DFT results

According to rMS-RPBEl, CuCoGaO4 (space group #74) (remark: not the ground state) has a DOS within ~0.4 eV of EF of 0.511 states/eV per atom, a DOS spin polarization near EF of -4.37 % and a maximum local spin moment of 2.651 Bohr magnetons.
According to HISS, the (11-20) face of YCo2Zn (space group #160) (8.0 Å thick) has a theoretical Eg of 0.00 eV.
At the DD-RSH-CAM level, a Be-on-Si substitution (Be_Si) in SiO2 (space group #182) (on 1 of 12 sublattice sites) shows a net spin magnetisation per cell of 2 Bohr magnetons.
According to MACE-MPA-0 (machine-learned potential), Rh4PtGa5 (space group P4/mmm) has a lowest zone-center optical phonon frequency (negative if imaginary) of 31.56 1/cm.
According to r2SCAN, Na substituting for Ba (site 2 of 2) in Ba2ZnO3 (space group C2/c) (1 in 8) has a substitution energy E_sub of 4.12 eV.
At the r2SCAN level, the (100) face of ZrTi3Ge2 (space group #107) (7.4 Å thick) shows a DOS within ~0.2 eV of EF of 1.322 states/eV per atom.
According to PET-OMAD-S (machine-learned potential), a Sn-on-Ge substitution (Sn_Ge) in Hf2GeSb (space group #194) (on 1 of 8 sublattice sites) has a substitution energy E_sub of 1.30 eV.
According to PBEsol, YZnGe (space group P63/mmc) has a DOS within ~0.4 eV of EF of 0.255 states/eV per atom.